Computed values

| crystal | space group | case | functional | remark | result |
|---|---|---|---|---|---|
| ordered CdTe0.75S0.25 | Pmn2_1 | fluorine on the tellurium site (FTe), site 2a at 0 0.16 0.62 | r2SCAN+rVV10 with HSE06 band edges | - | zero-phonon transition energy for hole capture by the q = -1 defect 0.92 eV; structural relaxation energy after a defect of charge -1 captures a hole 0.45 eV; mean phonon energy Eph for capture of a hole by the -1 charge state 16 meV; lower bound on the electron–phonon coupling strength (Huang–Rhys S) for hole capture at defect charge -1 28.6; classical barrier for nonradiative hole capture in charge state -1 0.13 eV; free-to-bound emission peak (radiative hole capture, initial q = -1) 0.48 eV |
| ordered InAs0.5P0.5 | I-42d | arsenic vacancy defect (VAs) | r2SCAN+rVV10 with HSE06 band edges | further charges may be stable | zero-phonon transition energy for hole capture by the q = -1 defect 0.68 eV; structural relaxation energy after a defect of charge -1 captures a hole 0.23 eV; mean phonon energy Eph for capture of a hole by the -1 charge state 14 meV; lower bound on the electron–phonon coupling strength (Huang–Rhys S) for hole capture at defect charge -1 16.9; classical barrier for nonradiative hole capture in charge state -1 0.22 eV; free-to-bound emission peak (radiative hole capture, initial q = -1) 0.45 eV |
| ordered In0.25Al0.75P | P-43m | phosphorus antisite on the aluminum site (PAl) | HSE06 hybrid DFT | - | zero-phonon transition energy for hole capture by the q = +1 defect 1.26 eV; structural relaxation energy after a defect of charge +1 captures a hole 0.32 eV; mean phonon energy Eph for capture of a hole by the +1 charge state 40 meV; lower bound on the electron–phonon coupling strength (Huang–Rhys S) for hole capture at defect charge +1 8.0; classical barrier for nonradiative hole capture in charge state +1 0.71 eV; free-to-bound emission peak (radiative hole capture, initial q = +1) 0.95 eV |
| MgZnO2 | R-3m | Mg vacancy | r2SCAN with HSE06 band edges | - | ZPL position for electron capture by a center of charge -1 3.10 eV; relaxation energy E_rel (electron capture, initial charge -1) 0.83 eV; mean phonon energy ħω for electron capture at q = -1 67 meV; Huang–Rhys factor S (lower bound, electron capture, q = -1) 12.5; classical energy barrier to non-radiative electron capture by the defect in charge state -1 1.55 eV; vertical emission energy for radiative electron capture by the -1 state 2.27 eV |
| w-boron nitride | P6_3mc | phosphorus on the nitrogen site (PN) | r2SCAN with HSE06 band edges | - | ZPL position for electron capture by a center of charge +1 5.89 eV; relaxation energy E_rel (electron capture, initial charge +1) 0.36 eV; mean phonon energy ħω for electron capture at q = +1 135 meV; Huang–Rhys factor S (lower bound, electron capture, q = +1) 2.7; classical energy barrier to non-radiative electron capture by the defect in charge state +1 21.33 eV; vertical emission energy for radiative electron capture by the +1 state 5.53 eV |
| BiLaO4 | C2/c | oxygen vacancy defect (VO), site 8f at 0.16 0.29 0.66 | r2SCAN with HSE06 band edges | further charges may be stable | zero-phonon transition energy for hole capture by the q = +1 defect 1.28 eV; structural relaxation energy after a defect of charge +1 captures a hole 0.81 eV; mean phonon energy Eph for capture of a hole by the +1 charge state 37 meV; lower bound on the electron–phonon coupling strength (Huang–Rhys S) for hole capture at defect charge +1 21.9; classical barrier for nonradiative hole capture in charge state +1 0.07 eV |
| BaZn2P2O8 | P2_1/c | manganese on the zinc site (MnZn), site 4e at 0.43 0.07 0.71 | r2SCAN with HSE06 band edges | - | ZPL position for electron capture by a center of charge +1 3.83 eV; relaxation energy E_rel (electron capture, initial charge +1) 1.80 eV; mean phonon energy ħω for electron capture at q = +1 72 meV; classical energy barrier to non-radiative electron capture by the defect in charge state +1 0.57 eV; vertical emission energy for radiative electron capture by the +1 state 2.03 eV; emission bandwidth at room temperature for electron capture by a center of charge +1 0.90 eV |
| MgGeN2 | Cm | Al on Ge's site, site 2a at 0.75 0 0.27 | r2SCAN with HSE06 band edges | further charges may be stable | ZPL position for electron capture by a center of charge 0 2.15 eV; relaxation energy E_rel (electron capture, initial charge 0) 0.56 eV; mean phonon energy ħω for electron capture at q = 0 62 meV; Huang–Rhys factor S (lower bound, electron capture, q = 0) 8.9; classical energy barrier to non-radiative electron capture by the defect in charge state 0 1.15 eV; vertical emission energy for radiative electron capture by the 0 state 1.60 eV |